Simulation summary

W3MoSe4Te4 (space group P3m1) | rev-vdW-DF2 | theoretical VBM–CBM gap: 0.22 eV
Mn$_2$FeZnC (space group P4/mmm), +0.8% uniaxial deformation along [001] | PBE | mean lateral strain ε$_{lat}$: -0.244 %
Mg$_2$PI (space group R3m) | vdW-DF2 | volume: 32.6 A^3/atom
skutterudite CeRu4P12, 8 GPa | MACE-MPA-0 (machine-learned potential) (remark: without LO-TO splitting) | maximum zone-center phonon frequency (no LO-TO splitting): 440 cm^-1
Ca$_3$In$_2$P$_4$ (space group Pnnm) | PBEsol | hole effective mass (harmonic mean over directions): 0.203 m_e
CoPdGe$_2$ (space group P2$_1$) | PBEsol | volume: 13.8 A^3/atom
Zn4SSeTe2 (space group P-42m) | LDA | volume: 23.3 A^3/atom
Mo$_5$CrN$_6$ (space group C2/m) | PBEsol | shortest Mo–X distance (X in the first shell): 2.116 Å | largest Mo–ligand distance in the first coordination shell: 2.181 Å
CsTlPb$_2$F$_6$ (space group R3) | mBJ | m$_e$*: 0.88 m_e
AgSc$_2$S$_4$ (space group I4/mmm) | PBE | formation enthalpy: -0.76 eV/atom
Ba4SrZr5O15 (space group Cmmm), +2.25% biaxial strain in the (001) plane | rigid-ion Morse (force field) | volume: 15.2 A^3/atom
SnSi$_2$Ge$_3$ (space group Cm), Cm ordered phase | r²SCAN | volume: 23.6 A^3/atom